Calculations on ScPt4Al3 (space group R-3m) with MACE-MPA-0 (machine-learned potential) yield a ΔEf of -1.05 eV atom⁻¹.

Calculations on monoclinic NaBaScSi₂O₇ (space group P2₁/m, No. 11) with r2SCAN+D3(BJ)-ATM yield a ΔEf of -3.24 eV atom⁻¹.

Calculations on Mg2Sn2GeO8 (space group C2) with r2SCAN meta-GGA yield a ΔEf of -2.17 eV atom⁻¹.

Calculations on triclinic TlIn₃ZrTe₄ (space group P-1, No. 2) with GGA-PBEsol yield a ΔEf of -0.39 eV atom⁻¹.

Calculations on NaLiTe (space group Pnma) with vdW-DF2 (remark: doubtful: it includes the strain energy of another functional's geometry) yield a ΔEf of -1.10 eV atom⁻¹.

With GGA-PBEsol, we obtain for monoclinic Ni₅S₅O₃ (space group Cm, No. 8) a ΔEf of -0.46 eV atom⁻¹.

Calculations on hexagonal BaMgGa₄ (space group P6/mmm, No. 191) with HSE06 hybrid DFT (remark: doubtful: it includes the strain energy of another functional's geometry) yield a ΔEf of -0.36 eV atom⁻¹.

Calculations on monoclinic Ni₆Cu₄AlGa (space group C2/m, No. 12) with WC (remark: doubtful: it includes the strain energy of another functional's geometry) yield a ΔEf of -0.19 eV atom⁻¹.

With r2SCAN-L, we obtain for ScCo2ZnGe2 (space group P-3m1) (remark: doubtful: it includes the strain energy of another functional's geometry) a ΔEf of -0.35 eV atom⁻¹.

With HSE06 hybrid DFT, we obtain for orthorhombic Cs₂K₂TeSe (space group Imma, No. 74) a ΔEf of -1.15 eV atom⁻¹.

With r2SCAN meta-GGA, we obtain for rhombohedral HfTa₂NbC₄ (space group R3m, No. 160) a ΔEf of -0.85 eV atom⁻¹.

Calculations on orthorhombic CuFeCoGe₂ (space group Pmma, No. 51) with SevenNet-0 (machine-learned potential) yield a ΔEf of -0.15 eV atom⁻¹.

Calculations on Ba5Zn6 (space group P-6m2) with r2SCAN+D4 (remark: doubtful: it includes the strain energy of another functional's geometry) yield a ΔEf of -0.15 eV atom⁻¹.

Calculations on TiMnRhGe (space group F-43m) with BEEF-vdW (remark: doubtful: it includes the strain energy of another functional's geometry) yield a ΔEf of -0.54 eV atom⁻¹.

With r2SCAN meta-GGA, we obtain for tetragonal Au₂Cu₂Sn (space group P4/mbm, No. 127) a ΔEf of 0.01 eV atom⁻¹.

With PET-OMat-S (machine-learned potential), we obtain for cubic GdPd₂In (space group Fm-3m, No. 225) a ΔEf of -0.78 eV atom⁻¹.

With PET-OMat-S (machine-learned potential), we obtain for orthorhombic NiCu₃Ru₅ (space group Imm2, No. 44) a ΔEf of 0.18 eV atom⁻¹.

Calculations on monoclinic HgPbSSe (space group P2/m, No. 10) with MACE-MPA-0 (machine-learned potential) yield a ΔEf of -0.31 eV atom⁻¹.

With r2SCAN+D3(BJ), we obtain for rhombohedral Hf₃TiSe₈ (space group R-3m, No. 166) a ΔEf of -1.48 eV atom⁻¹.

Calculations on triclinic BiTe₂Br₄ (space group P-1, No. 2) with DFT-LDA (remark: doubtful: it includes the strain energy of another functional's geometry) yield a ΔEf of -0.65 eV atom⁻¹.

Calculations on rhombohedral Ta₃V₃FeIr (space group R3, No. 146) with PET-OMat-S (machine-learned potential) yield a ΔEf of -0.26 eV atom⁻¹.

With HSE06 hybrid DFT, we obtain for Ti2CoCu (space group Fm-3m) (remark: doubtful: it includes the strain energy of another functional's geometry) a ΔEf of -0.02 eV atom⁻¹.

Calculations on trigonal CaZnO₂ (space group P3₁21, No. 152) with r2SCAN meta-GGA yield a ΔEf of -2.33 eV atom⁻¹.

With HSE06 hybrid DFT, we obtain for trigonal Ge₂Bi₂S₅ (space group P-3m1, No. 164) (remark: doubtful: it includes the strain energy of another functional's geometry) a ΔEf of -0.23 eV atom⁻¹.